DFT results

rev-vdW-DF2 run on bare Al(111), ordered monolayer of the carboxylic acid C11H5F17O2 (R-COOH → RCOO* + ½ H2, R = 1H,1H,2H,2H-perfluorodecyl) (remark: not checked against measurements; a thicker slab binds a little more weakly; a small difference, which magnifies errors) finished: reaction energy per added molecule (on going from 2.42 to 2.90 per nm², negative if favourable) = -2.7 eV, reaction energy per added molecule (on going from 2.90 to 3.63 per nm², negative if favourable) = -2.3 eV
PBEsol run on 3-atom tungsten nucleus on the clean RuAl(110) surface, lowest-energy structure lying parallel to the surface finished: shortest W-W distance within the cluster = 2.38 Å, shortest distance to a surface Ru atom = 2.43 Å, net Bader charge on the cluster = -0.13 e, net Hirshfeld spin moment on the cluster = 0.0 μB, adhesion energy against the free cluster frozen in this shape (positive if bound) = 12.71 eV
PBEsol run on low-cristobalite SiO2(101) (single-silanol coverage: 4.9 nm⁻²), band of the Si-O stretch of OH bonded to Si (mixed with the motion of the slab's own bonds; one mode per cell) at the reacting site before the step O-HfCl3* + H2 → O-HfHCl2* + HCl (earlier: HfCl4 binds at O-H and loses Cl as HCl), 1.6 nm² surface cell (remark: not checked against measurements; rough, from few k-points) finished: infrared intensity (per cell, summed over both in-plane directions) = 22 km/mol
r2SCAN run on ditungsten carbide (W2C) (space group P-31m, trigonal), interstitial Sb diffusion finished: Bader charge of Sb (in the lowest state) = 0.18 e, magnetic moment of Sb (in the lowest state) = 0 μB, relaxation volume (in the lowest state) = 21.1 Å³, shortest Sb-C distance (in the lowest state) = 2.40 Å, shortest Sb-W distance (in the lowest state) = 2.58 Å
PBEsol on HSE06 geometries run on diamond (carbon), substitutional Ag (AgC), charge +2, spin 1/2, about C3v symmetry, nucleus: C with 3 C at 1.49 Å and 1 Ag at 1.89 Å, with the most spin finished: isotropic ¹³C hyperfine coupling a = 41.7 MHz, axial ¹³C hyperfine coupling b (A∥ = a + 2b) = 50.4 MHz, net spin on the atom (in its Voronoi cell) = 0.399 electrons
PBEsol run on one Ni adatom on strained Mo(110) (ε_xx = ε_yy = +1.5%) (remark: not checked against measurements) finished: hopping diffusion barrier in the easiest direction = 0.441 eV
r²SCAN+rVV10 run on (2×1)-reconstructed Si(100) surface with each dimer atom capped by a single Cl, etch step (*Si)2(*SiCl)CCl → the surface without it + CCl2(g) (CCl2 leaving, with its neighbour's Cl; C in place of the reacting Si atom), cell area 1.18 nm² (remark: this method missed its lab check on barriers; a spin crossing wasn't calculated; for the first to leave a perfect terrace; other bonds change too; the products lie above the transition state; the saddle covers only part of the step) finished: overall barrier (largest rise from any state to a later one, desorption included) = 7.42 eV
ωB97X-D3(BJ) run on gaseous ZrCl3(hmds), name: (bis(trimethylsilyl)amido)trichlorozirconium finished: Hirshfeld charge on the Zr atom = 0.63 e, least positive Hirshfeld charge on one Cl atom = -0.21 e, most positive Hirshfeld charge on one Cl atom = -0.17 e, Hirshfeld charge on the bis(trimethylsilyl)amido ligand = -0.05 e
HSE06 on r²SCAN+rVV10 geometries run on vacancy-compensated Sc-doped Pca2₁ Hf0.75Zr0.25O2, Sc on 12.5% of cation sites and vacancies on 3.12% of O sites, 0 GPa, one Hf21Zr7Sc4O62 quasirandom supercell, spatially uniform +P to −P switching, cross-plane oxygen motion through Pbcm finished: calculated band gap (at the transition state) = 4.7 eV
r²SCAN+rVV10 run on polar orthorhombic (Pca21) HfO2 with Y on 12.5% of the cation sites, Ge on 6.25% of the cation sites and compensating vacancies on 3.12% of the O sites, stress-free, one quasi-random Hf26Y4Ge2O62 cell, single domain, axis 1 the long one and 3 along the polarization as counted from fluorite (remark: not checked against measurements; functionals disagree widely) finished: piezoelectric constant e33 = -1.02 C/m²
HSE06 run on interstitial H near the interface of Al2O3 on Al0.25Ga0.75N(0001), 4.6 Å into the amorphous Al2O3 from interface 2, the N face, (000-1), of Al0.25Ga0.75N against Al2O3, bonded to 1 O at charge +1, bonded to 1 Al at charge -1 (remark: one site in one model) finished: net spin moment (charge state -1) = 0.00 μB, length of the H atom's shortest bond, to Al (charge state -1) = 1.756 Å, intrinsic atomic orbital (IAO) charge of the H atom (charge state -1) = -0.29 e
RPBE//r²SCAN+rVV10 run on otherwise bare GaP(110) surface, reaction Cl* + H* → HCl(g) (recombinative desorption) at two bonded surface atoms (Ga-Cl and P-H), cell area 1.25 nm² (remark: not checked against measurements) finished: reaction energy (to the separated products) = 0.97 eV, reaction energy (to the adsorbed products, before desorption) = 1.04 eV, desorption energy of the gaseous product = -0.06 eV
r²SCAN+rVV10 run on one Ca atom on free-standing monolayer 1T-PtSe2 with one Pt vacancy, at the transition state for passing through finished: deformation energy of the sheet = 1.48 eV
HSE06 run on interstitial Si near the interface of SiO2 on Si(001) (model 3), in a-SiO2, 2.3 Å from interface 1, nearest neighbours 2 O + 2 Si (q = +2) and 3 Si (q = -2) (remark: one site in one model; one charge is only metastable; includes a wider rearrangement of the stack; the defect moves or rebonds away from this site; not converged with the cell's size; its depth differs with its charge; this method missed its lab check) finished: transition level above valence band of Si (+2/0) = -0.74 eV, transition level below conduction band of Si (+2/0) = 1.87 eV, transition level above valence band of amorphous SiO2 (+2/0) = 2.71 eV, transition level below conduction band of amorphous SiO2 (+2/0) = 4.77 eV, transition level above valence band of Si (+1/0) = -1.62 eV, transition level below conduction band of Si (+1/0) = 2.74 eV
rev-vdW-DF2 on r²SCAN+rVV10 geometries run on LaAlO3 in non-crystalline form, reaction La-O + HBr → La-Br + H-O of one molecule with one La-O bond, for one 2.45 Å bond chosen for a low-energy transition state, attacked La bonded to 7 O, leaving O bonded to 1 Al and 2 La at 96° and 122° to that bond (remark: the same calculation in r2SCAN+rVV10 missed its lab check on reaction energies; a learned potential made the glass; other bonds change too; the search is unsure in glasses with a metal; the molecule falls apart with no barrier; the attacked bond doesn't fully break; includes a lasting rearrangement of the glass) finished: reaction energy (from the free gas and the empty glass, negative if favourable) = -0.72 eV
HSE06 run on V_As near the interface of Al2O3 with cation-terminated In0.5Ga0.5As(001), depth 7.9 Å into In0.5Ga0.5As from interface 1 (top cation-terminated In0.5Ga0.5As(001)/Al2O3 interface), bonded to 2 Ga and 2 In (remark: one site in one model; the defect moves or rebonds away from this site; not converged with the cell's size; this method missed its lab check) finished: effective correlation energy U (charge -2) = -0.17 eV
transition-state theory on RPBE//r²SCAN+rVV10 run on clean Ge(111)-2×2 with adatoms, reaction GeCl4(g) → GeCl3* + Cl* (dissociative adsorption; GeCl3 goes to the Ge rest atom and Cl to the Ge adatom) at an adatom and the nearest rest atom (bare Ge and bare Ge), 1.66 nm² cell (remark: r2SCAN+rVV10 missed its lab check on barriers; the saddle may be that of another motion) finished: log10 of the rate of crossing the barrier in s⁻¹ (from the gas at 1 Torr, per free site, 400 °C) = -3.2, log10 of the rate of crossing the barrier in s⁻¹ (from the gas at 1 Torr, per free site, 500 °C) = -2.6
optB86b-vdW run on a bilayer of α-In2Se3-type Ga2Te3 (fourfold side down) in AbBcA AcCbA stacking, sites lettered from the bottom, anions in capitals (remark: not checked against measurements; rough, as the gap is nearly or fully closed; a layer's own planes slip at some shifts, so it may keep its form only by symmetry) finished: electrostatic potential step (vacuum above minus below) = -854.2 mV
DD-RSH-CAM run on Ga3AlP4 (space group P-43m), Pt on Ga's site, an ordered alloy finished: distance from the Pt atom to its nearest neighbour, P (charge -2) = 2.33 Å, displacement of the Pt atom from the lattice site (charge -2) = 0.01 Å, distance from the Pt atom to its nearest neighbour, P (charge -3) = 2.31 Å, displacement of the Pt atom from the lattice site (charge -3) = 0.01 Å
ωB97M-V//ωB97X-D3(BJ) run on gas-phase dissociation WOCl4(NCMe)⁻ (in loosely held pieces) → WCl4(NCMe)⁻ (rearranged) + O, NCMe: acetonitrile (remark: not checked against measurements; the ion may have a lower form) finished: dissociation energy at 0 K = 6.93 eV
PBEsol on HSE06 geometries run on Si2N2O (space group Cmc21), Al on Si's site next to Al on Si's site, charge -1, spin 1/2, about C1 symmetry, nucleus: Si with 1 O at 1.63 Å and 3 N at 1.71 to 1.73 Å, 4.33 Å from the atom with the most spin finished: net spin on the atom (in its Voronoi cell) = 0.002 electrons
r2SCAN run on one additional Cl atom incorporated in an amorphous Al60Ti40 matrix, averaged over structural models, half occupation of the deepest site at equilibrium with ideal-gas Cl2 (remark: not checked against measurements; a site's energy may be too low, if the glass itself settled; a most stable site has a host atom moved to another place, and a lower one may have been missed; the glass itself settled at a site, which makes this unsure; a learned potential made the glass) finished: log10 of the gas pressure in bar (25 °C) = -14.5, log10 of the gas pressure in bar (100 °C) = -9.7, log10 of the gas pressure in bar (400 °C) = -1.4
ωB97M-V/C-PCM//B3LYP-D4 run on the aqueous cleavage of the Si-Si bond of Si(SiH3)(OH)2-SiH3 (a cluster model of silicon) by HF2⁻, 4 further explicit waters, etchant at 1 mol/L, associative path (remark: this method missed its lab check) finished: Gibbs energy of the third intermediate relative to the separated reactants (with the bond broken and a new group on the center, 25 °C) = 24.7 kJ/mol, Gibbs energy of the product complex relative to the separated reactants (25 °C) = -108.3 kJ/mol
DD-RSH-CAM run on 1T-hafnium disulfide (space group P-3m1, trigonal), Li atom occupying a Hf lattice site (LiHf) finished: transition level above valence band (+1/-1) = 0.41 eV, transition level below conduction band (+1/-1) = 1.66 eV, transition level above valence band (-1/-3) = 0.98 eV, transition level below conduction band (-1/-3) = 1.08 eV
r²SCAN-D4//ωB97X-D3(BJ) run on gaseous Mn(NH2)(CO)3⁺, sextet, cation of: amidotricarbonylmanganese (remark: a ground state's spin is unsure) finished: electronic energy of the quartet relative to the sextet = -0.14 eV
optB88-vdW//rev-vdW-DF2 run on surface reaction Al(CH3O)(CH3)* → Al(CH3)* + CH3O* over Al-terminated D0_23-ZrAl3(110) (remark: the same calculation in rev-vdW-DF2 missed its lab check) finished: activation barrier from the adsorbed reactant = 0.61 eV
r2SCAN run on amorphous In-Ga-Zn oxide (In:Ga:Zn = 1:2:1), In atom (bonded to 4 O and 1 H; to 5 O without the defect; 1.80 Å from the defect) at an O vacancy holding two H (charge 0; as two H on metals; the missing O was bonded to 1 In, 1 Ga and 1 Zn; nearest metals Zn at 1.8 Å, Ga at 2.1 Å, In at 2.6 Å, Ga at 3.1 Å and Ga at 3.2 Å) (remark: not checked against measurements; a learned potential made the glass; with the core hole its sign may differ) finished: initial-state In 1s binding-energy shift (relative to its element's mean in the defect-free film) = 0.34 eV, initial-state In 1s binding-energy shift (relative to the same atom without the defect) = -0.32 eV
r²SCAN-D4//ωB97X-D3(BJ) run on gas-phase dissociation CrO2(NMe2)2 → CrO(NMe2)2 + O (remark: not checked against measurements; the double hybrid and the other functionals disagree) finished: bond dissociation energy at 0 K = 5.73 eV
r2SCAN run on amorphous 10:1:1 indium-gallium-zinc oxide, O atom (bonded to 2 In and 1 Ga; 3.21 Å from the defect) at an O vacancy (charge 0; the missing O was bonded to 3 In and 1 Ga; nearest metals Ga at 1.7 Å, In at 1.9 Å, In at 2.4 Å, In at 2.9 Å and In at 3.5 Å) (remark: not checked against measurements; a learned potential made the glass; with the core hole its sign may differ) finished: initial-state O 1s binding-energy shift (relative to its element's mean in the defect-free film) = 0.08 eV, initial-state O 1s binding-energy shift (relative to the same atom without the defect) = -0.20 eV
RPBE on r²SCAN geometries run on niobium disilicide (NbSi2) (space group P6_222, hexagonal), vacancy-mediated Pd diffusion, substitutional on the Nb site, paired with V_Nb (remark: not checked against measurements) finished: solute-vacancy binding energy (positive if they attract) = 0.23 eV
HSE06 run on HfZrO4 (space group Pc), C on O's site next to Y on Zr's site, an ordered alloy, in its lowest form at each charge (remark: not checked against measurements) finished: change in formation energy at a hydrostatic volume change of -1.5% (charge +1, Fermi level at the valence band top) = 195 meV, change in formation energy at a hydrostatic volume change of +1.5% (charge +1, Fermi level at the valence band top) = -201 meV, change in formation energy at -2% biaxial strain in the (001) plane (charge +1, Fermi level at the valence band top) = 398 meV, change in formation energy at +2% biaxial strain in the (001) plane (charge +1, Fermi level at the valence band top) = -452 meV, change in formation energy at -1% strain under uniaxial stress along [100] (charge +1, Fermi level at the valence band top) = 5 meV, change in formation energy at +1% strain under uniaxial stress along [100] (charge +1, Fermi level at the valence band top) = -6 meV
LDA run on Hf0.5Zr0.5O2, tetragonal, S.G. P42/nmc, cation sites 6.25% Sr and 6.25% W, fully relaxed, single Hf14Zr14Sr2W2O64 SQS (remark: the same calculation in r2SCAN+rVV10 missed its lab check; the tetragonal cell is distorted, and is tetragonal only on average; functionals disagree widely) finished: mean static permittivity (at fixed strain) = 35.3, lowest principal static permittivity (at fixed strain) = 25.4, middle principal static permittivity (at fixed strain) = 33.9, highest principal static permittivity (at fixed strain) = 46.7